Computed values

The etch step CH3F(g) → CH3 (on 3 Nb) + F (on 3 Nb) (CH3F breaking its C-F bond) on clean Nb(110) (1.23 nm² cell) was studied in r²SCAN+rVV10, where its r(F-C) at the TS, bond broken equals 1.74 Å and its lower bound on ν‡, the imaginary frequency at the saddle point equals 862 cm^-1.